## S4 Se4 Sn3 Ti1 (C2/m, no. 12)
LDA results
density of states within about 0.4 eV of the Fermi level: 0.338 states/eV per atom

## Hf3 Nb1 O8 (I-42m, no. 121), neutral oxygen vacancy (V_O) (10-fold site), 24-atom cell
PBEsol results
remark: doubtful
density of states within about 0.4 eV of the Fermi level: 0.305 states/eV per atom

## C1 Hf3 N2 (C2/c, no. 15)
r2SCAN results
remark: doubtful
density of states within about 0.4 eV of the Fermi level: 0.213 states/eV per atom

## Fe2 Si2 Y1 (I4/mmm, no. 139), antimony replacing silicon (Sb_Si), 1 in 10
AM05 results
remark: doubtful
density of states within about 0.4 eV of the Fermi level: 0.817 states/eV per atom

## Ge1 Ni1 Pt3 Si3 (Pm, no. 6), gallium replacing silicon (Ga_Si) (next to 2 Ge, 1 Ni and 5 Pt), 1 in 12
r2SCAN results
density of states within about 0.4 eV of the Fermi level: 0.245 states/eV per atom

## Co2 Ni1 Ru1 Si8 (P4/mmm, no. 123), gold replacing cobalt (Au_Co), 1 in 4
LDA results
density of states within about 0.4 eV of the Fermi level: 0.295 states/eV per atom

## Cu3Al4 (C2/m)
r2SCAN results
density of states within about 0.4 eV of the Fermi level: 0.322 states/eV per atom

## Hf2TiNb3N6 (P3m1), neutral Ti vacancy, 48-atom cell
PBE results
density of states within about 0.4 eV of the Fermi level: 0.327 states/eV per atom

## Hf6TaWC8 (I4/mmm)
PBEsol results
density of states within about 0.4 eV of the Fermi level: 0.251 states/eV per atom
energy of mixing from Hf3TaC4 and Hf3WC4 in the P4/mmm structure: -2.986 meV/atom

## N5 Ti8 (P-4m2, no. 115), carbon replacing nitrogen (C_N) (site 2 of 4), 1 in 10
r2SCAN results
density of states within about 0.4 eV of the Fermi level: 0.533 states/eV per atom

## CaF2-type CoSi2, neutral cobalt vacancy (V_Co), 24-atom cell
PBE results
density of states within about 0.4 eV of the Fermi level: 0.354 states/eV per atom

## WTaO4 (P-421m), neutral W vacancy, 24-atom cell
optB88-vdW results
density of states within about 0.4 eV of the Fermi level: 0.330 states/eV per atom

## ordered Zr0.4Ti0.6N (R-3m, no. 166)
LDA results
density of states within about 0.4 eV of the Fermi level: 0.382 states/eV per atom

## Ti2TaNbO8 (Immm)
PBEsol results
remark: doubtful
density of states within about 0.4 eV of the Fermi level: 0.475 states/eV per atom
spin polarisation near the Fermi level: 23.46 %

## CaPd3O4 (Pm-3n)
MS2 results
density of states within about 0.4 eV of the Fermi level: 0.143 states/eV per atom

## Zr2InC MAX phase (P63/mmc), Al substituting for In, 25% Al
PBEsol results
density of states within about 0.4 eV of the Fermi level: 0.354 states/eV per atom